Computed values

[RPBE on rescaled rev-vdW-DF2 geometries] layer of H atoms adsorbed on the Mo(111) surface, 15.5 H atoms/nm² (remark: the same calculation in rev-vdW-DF2 missed its lab check on pure metals): mean adsorption energy per H atom relative to gaseous ½ H2, negative if exothermic = -0.36 eV